Formula, Symmetry, Theory, Calculated smallest direct gap [eV]
ZnGa2S2Se2, C2, HSE06@PBE, 2.771
Mo2SeS3, No. 156, rev-vdW-DF2, 1.281
3R-MoSSe, -, r2SCAN+D3(BJ), 1.674
GeSi2O6, No. 15, B3LYP, 6.138